Computed values

Calculations on the ligand-exchange pathway from GaF<sub>3</sub> + AlH<sub>3</sub> to GaHF<sub>2</sub> + AlH<sub>2</sub>F in the gas phase with r2SCAN-D4//ωB97X-D3(BJ) (remark: not checked against measurements) yield an enthalpy of the singlet transition state for step 2 of 2 relative to the separated reactants at 298 K of -187.1 kJ/mol.

Calculations on the etch step HF(g) → F (on 3 Ta) + H (on 3 Ta) (HF breaking its H-F bond) on clean (110) surface of tantalum (1.23 nm² cell) with r2SCAN+rVV10 (remark: not checked against measurements) yield a ΔE<sub>ads</sub> before reaction (negative if bound) of -0.42 eV and a reaction energy relative to the separated reactants of -3.31 eV.

With PBEsol, we obtain for substitutional Cd in Al (remark: this method missed its lab check) an isotropic elastic dipole (positive for lattice expansion) of 3.1 eV.

With r2SCAN+rVV10//rev-vdW-DF2, we obtain for solid-state SbI<sub>3</sub> (molecular crystal, space group R-3, 2 formula units per primitive cell) (remark: the same calculation in rev-vdW-DF2 missed its lab check on differences between like compounds; the crystal's bond lengths may be wrong, to judge by measurements; the molecule's bonding changes as it leaves the crystal) a ΔE<sub>sub</sub> (static, no vibrations) of 109.1 kJ/mol and a solid-to-gas enthalpy change at 298 K of 104.3 kJ/mol.

With rev-vdW-DF2, we obtain for Ti(HI)(NH)I3 adsorbed on N/Ti-terminated TiN(100) (remark: this method missed its lab check) a formation energy referenced to solid Ti and gas-phase HI, NH<sub>3</sub> and H<sub>2</sub> of -7.57 eV.

Calculations on the reaction Al(C2H5)2* + F* + C2H6(g) → Al(C2H5)3* + HF(g) at a top Al atom (originally bonded to 3 F and 3 O) on fluorinated α-Al2O3(0001), with 10.2 F per nm² (in a rebuilt form of the surface, 1.37 nm² cell) with HSE06-D3(BJ)//r2SCAN+rVV10 (remark: not checked against measurements; a state may be metastable; the starting site has a lower form; the surface has many rebuilt forms, and lower ones may exist) yield an energy of reaction for ligand uptake of 2.29 eV.

With harmonic transition-state theory on RPBE//rev-vdW-DF2, we obtain for SiClI* ⟶ SiI* + Cl* at the Si-terminated (011) facet of PtSi (lattice constants b < a < c) a log10 of the forward rate constant in s⁻¹ at 200 °C of 9.5, a log10 of the forward rate constant in s⁻¹ at 300 °C of 10.0, a log10 of the forward rate constant in s⁻¹ at 400 °C of 10.4 and a 300 °C reverse rate constant per site at unit coverages, log10(k/s⁻¹) of 4.9.

Calculations on the gas-phase dissociation LaCl2(NEtMe)⁻ → LaCl2 + NEtMe⁻ with ωB97M-V//ωB97X-D3(BJ) (remark: not checked against measurements) yield a dissociation energy (T = 0 K) of 4.11 eV.

With r2SCAN, we obtain for non-polar orthorhombic (Pbcn) HfO2 with Ba on 6.25% of the cation sites and compensating vacancies on 3.12% of the O sites (stress-free, one quasi-random Hf30Ba2O62 cell) (remark: not checked against measurements) a theoretical band gap E<sub>g</sub> (counting any defect levels) of 4.52 eV.

Calculations on gaseous TaF4Cl (name: chlorotetrafluorotantalum) with ωB97M-V//ωB97X-D3(BJ) yield an E(cation, optimized) − E(cation, neutral geometry) of -1.62 eV and an anion relaxation energy (E<sub>relaxed</sub> − E<sub>neutral</sub> geometry) of -0.57 eV.

Calculations on an O atom (neighbours Zn at 1.89 Å (which has 4 O), Zn at 1.96 Å (4 O), In at 2.05 Å (6 O)) in amorphous In-Ga-Zn-O (In:Ga:Zn = 1:3:6) (defect-free, quenched sample 4, 1 eV broadening, energy scale calibrated to ZnO's measured peak) with r2SCAN with half a core hole (remark: such values missed their lab check; a learned potential made the glass) yield an O K-edge onset energy (σ = 0.25 Mb) of 531.31 eV, an absorption-weighted mean photon energy ⟨E⟩ at the O K edge from 528 to 548 eV of 538.37 eV, an energy of the 1st of 2 peaks in the oxygen K-edge X-ray absorption spectrum of 533.0 eV and an absorption peak position E<sub>peak</sub> at the O K edge (peak 2 of 2) of 537.6 eV.

Calculations on the gas-phase reaction Nb(OEt)5 → NbH(OEt)4 + MeCHO with ωB97M-V//PBE0-D3(BJ) (remark: not checked against measurements; the saddle lies below the separated products) yield a one-step enthalpic barrier at 298 K of 162.9 kJ/mol, a Gibbs activation energy of the one-step reaction at 298 K and 1 bar of 165 kJ/mol, a Gibbs activation energy of the one-step reaction at 500 K and 1 bar of 165 kJ/mol and a Gibbs activation energy of the one-step reaction at 700 K and 1 bar of 165 kJ/mol.